{"compound": "Hf2RhAl3", "space_group": "P63/mmc", "method": "r2SCAN meta-GGA", "site-projected magnetic moment of Hf [μB]": 0.37, "site-projected magnetic moment of Rh [μB]": 0.16}
{"compound": "Fe2CoPd3", "space_group": "Cmmm", "method": "r2SCAN meta-GGA", "site-projected magnetic moment of Fe [μB]": 3.35, "site-projected magnetic moment of Co [μB]": 2.13}
{"compound": "Bi3TcO7", "space_group": "P21", "method": "r2SCAN meta-GGA", "site-projected magnetic moment of Tc [μB]": 1.15}
{"compound": "Sc9HfIn2", "space_group": "P4/mmm", "method": "r2SCAN meta-GGA", "site-projected magnetic moment of Hf [μB]": 0.17, "site-projected magnetic moment of In [μB]": -0.06}
{"compound": "CePd3Ga8", "space_group": "R-3m", "method": "r2SCAN meta-GGA", "site-projected magnetic moment of Ce [μB]": 0.95}
{"compound": "NaBa3NpO6", "space_group": "R-3c", "method": "r2SCAN+U", "site-projected magnetic moment of Np [μB]": 1.86, "site-projected magnetic moment of O [μB]": -0.04}
{"compound": "Sr4MnFe3O12", "space_group": "Im-3m", "method": "r2SCAN+U", "site-projected magnetic moment of Mn [μB]": 2.89, "site-projected magnetic moment of Fe [μB]": 3.48}
{"compound": "LiMnUSe4", "space_group": "Imma", "method": "r2SCAN+rVV10", "site-projected magnetic moment of Mn [μB]": 4.17, "site-projected magnetic moment of U [μB]": 1.75}
{"compound": "Ca2NiTaO6", "space_group": "P21/m", "method": "r2SCAN+U", "site-projected magnetic moment of Ni [μB]": 1.28}
{"compound": "TlIn2PuCl6", "space_group": "P21/c", "method": "r2SCAN+U", "site-projected magnetic moment of Pu [μB]": 4.72}
{"compound": "FePd6Pt", "space_group": "P4/mmm", "method": "r2SCAN meta-GGA", "site-projected magnetic moment of Fe [μB]": 3.59, "site-projected magnetic moment of Pt [μB]": 0.27}
{"compound": "Ba12Sr3Ca", "space_group": "P4/mmm", "method": "r2SCAN meta-GGA", "site-projected magnetic moment of Ca [μB]": 0.04}
{"compound": "NiIr2Pd", "space_group": "R-3m", "method": "r2SCAN meta-GGA", "site-projected magnetic moment of Ni [μB]": 0.59, "site-projected magnetic moment of Ir [μB]": 0.05, "site-projected magnetic moment of Pd [μB]": -0.07}
{"compound": "CaPuGe2O7", "space_group": "C2", "method": "r2SCAN meta-GGA", "site-projected magnetic moment of Pu [μB]": 3.53}
{"compound": "Fe2AlSi", "space_group": "Fm-3m", "method": "r2SCAN meta-GGA", "site-projected magnetic moment of Fe [μB]": 0.20}
{"compound": "Ra2YIrO6", "space_group": "Fm-3m", "method": "r2SCAN meta-GGA", "site-projected magnetic moment of Ir [μB]": 0.84, "site-projected magnetic moment of O [μB]": 0.13}